First-principles data

When Bi4V2O11 (Cm) is calculated with r²SCAN (remark: signs depend on the cell's orientation), the ions' part of the Pockels coefficient (r33) is -5.75 pm/V, the ions' part of the Pockels coefficient (r11) is 3.99 pm/V, the ions' part of the Pockels coefficient (r62) is 2.70 pm/V, the ions' part of the Pockels coefficient (r23) is -1.52 pm/V, the ions' part of the Pockels coefficient (r51) is 1.05 pm/V and the ions' part of the Pockels coefficient (r42) is -0.52 pm/V. When AgCuGa2O4 (silver copper gallium oxide) (P-6m2) is calculated with r²SCAN, the highest phonon frequency is 758 cm-1, the highest longitudinal phonon frequency at gamma is 758 cm-1, the mean phonon frequency is 338 cm-1, the Debye temperature of the mean phonon frequency is 648 K, the widest phonon gap is 29 cm-1 and the zero point energy is 62.8 meV/atom. When CaSiN2 (Pbca) is calculated with r²SCAN, the mean longitudinal polar phonon is 67 meV. When Zn2MoO4(SeO3) (P21) (at 300 K) is calculated with r²SCAN, the lattice thermal conductivity within one 100 nm grain (a) is 1.2 W/(m K), the lattice thermal conductivity within one 100 nm grain (b) is 0.96 W/(m K) and the lattice thermal conductivity within one 100 nm grain (c) is 0.97 W/(m K). When calciotantite (CaTa4O11) (for T = 300 K) is calculated with r²SCAN, the lattice thermal conductivity is 2.5 W/(m K), the isotopically pure lattice thermal conductivity is 2.5 W/(m K), the lattice thermal conductivity in 100 nm grains is 2.0 W/(m K), the lattice thermal diffusivity is 1.0 mm²/s, the isochoric heat capacity is 2.42 MJ/(m³ K) and the heat capacity weighted anharmonic linewidth percent of frequency is 3.3. We ran r²SCAN on MgSc2SnO6 (magnesium scandium tin oxide) (R3) and found that its strongest Raman line is 597 cm-1, its strongest Raman line percent of area is 17, its strongest Raman line efficiency is 62 ×10⁻⁹ per cm per sr, its total Raman efficiency is 360 ×10⁻⁹ per cm per sr and its mean electronic permittivity is 3.99. When n-type carriers in Ti4SnO10 (titanium tin oxide) (P-1) is calculated with HSE06 + SOC, the highest power factor over relaxation time (with a coefficient of at least 100 microvolt per K, 300 K) is 7.8 ×10¹⁰ W/(m K² s). We ran r²SCAN on intermetallic CoSn2 (I4/mcm) and found that its mean on site force constant (Co) is 87 N/m and its mean on site force constant (Sn) is 110 N/m. When Ba2Pd(AsO4)2 (C2/m) is calculated with r²SCAN (remark: without LO-TO splitting), the highest zone-center phonon is 891 cm-1. When mobile holes (h⁺) in Rb3IO5 (Cmcm) is calculated with r2SCAN + SOC (remark: The holes are so heavy that they may hop rather than move in bands, which the calculation assumes), the Seebeck coefficient at 600 K (doping 1e+18 per cm³) is 817 μV/K, the Seebeck coefficient at 600 K (doping 1e+19 per cm³) is 618 μV/K, the Seebeck coefficient at 600 K (doping 1e+20 per cm³) is 420 μV/K and the Seebeck coefficient at 600 K (doping 1e+21 per cm³) is 221 μV/K. When Sr3ZnON2 (P4/mmm) (for T = 300 K) is calculated with r²SCAN, the frequency below which heat is carried in 100 nm grains (50%) is 93 cm-1 and the frequency below which heat is carried in 100 nm grains (90%) is 249 cm-1. We ran r²SCAN on metavariscite AlPO4·2H2O and found that its highest phonon frequency is 3560 cm-1, its highest longitudinal phonon frequency at gamma is 3560 cm-1, its mean phonon frequency is 905 cm-1, its Debye temperature of the mean phonon frequency is 1736 K, its widest phonon gap is 1503 cm-1 and its zero point energy is 168.3 meV/atom.